Simulation summary

With one-shot HSE06 on r2SCAN+rVV10 orbitals and geometries, we obtain for a free-standing ZrO₂ slab (parent phase: polar orthorhombic Pca21, orientation: (001), cation layers: 6) (polar along c, each face with 1 NH in place of 1 O per 27 Å² surface cell, polarity labels refer to the as-cut slab) (remark: not checked against measurements; the film left that phase as it relaxed, and what it became depends on the search) an excess energy per surface area (mean of both faces, relative to the crystal and free NH3 and H2O at 0 K) of 1.939 J/m² and an energy relative to the bulk monoclinic (P21/c) phase and free NH3 and H2O at 0 K of 600.7 meV per cation.
With one-shot HSE06 on r2SCAN+rVV10 orbitals and geometries, we obtain for a free-standing Hf₀.₅Zr₀.₅O₂ slab (parent phase: polar orthorhombic Pca21, orientation: (111), cation layers: 5) (polar c axis, alternating Hf and Zr planes, 1 O adsorbed as peroxide on each surface per 45 Å² cell) (remark: not checked against measurements; includes the effect of the field from its faces' net charge) an excess energy per surface area (mean of both faces, relative to the crystal and free O2 at 0 K) of 1.413 J/m², an energy relative to the bulk monoclinic (P21/c) phase and free O2 at 0 K of 466.5 meV per cation and an energy change from the bare film (per O added as a peroxide, taking up O2, negative if favorable) of 0.334 eV.
Calculations on a t-HfO₂ (100) slab in vacuum (P42/nmc, 4 cation layers) (orientation given in the axes of a 3.6 × 3.6 × 5.2 Å cell, both faces clean) with LDA on r2SCAN+rVV10 geometries (remark: not checked against measurements; the film left that phase as it relaxed, and what it became depends on the search) yield an excess energy per surface area (mean of both faces, relative to the crystal) of 1.383 J/m², an energy relative to the bulk monoclinic (P21/c) phase of 908.1 meV per cation and a magnitude of the difference between its faces' vacuum levels of 0.00 eV.
Calculations on a free-standing (001) film of 2 cation layers cut from β (C2/m) Ga2O3 (indexed on a 12.2 × 3.0 × 5.8 Å cell, bare) with one-shot HSE06 on r2SCAN+rVV10 orbitals and geometries (remark: not checked against measurements; the film left that phase as it relaxed, and what it became depends on the search) yield an excess energy per surface area (mean of both faces, relative to the crystal) of 0.752 J/m² and an energy relative to the bulk β (C2/m) phase of 436.9 meV per cation.
Calculations on a free-standing wurtzite (P6_3mc) ZnO(0001) slab with 3 cation layers (bare, faces named by its polarization as cut) with r2SCAN+rVV10 (remark: not checked against measurements; the film left that phase as it relaxed, and what it became depends on the search) yield an excess energy per surface area (mean of both faces, relative to the crystal) of 1.187 J/m², an energy relative to the bulk wurtzite (P63mc) phase of 446.3 meV per cation and a vacuum level at the polarization's positive face minus that at its negative face of -0.01 eV.